Simulation summary

crystal, space group, theory, volume [Å³/atom]
CuPt-ordered In₀.₅Ga₀.₅Sb, -, DFT (PBEsol), 31.6
CoPtZn2, Fm-3m, DFT (r2SCAN), 12.8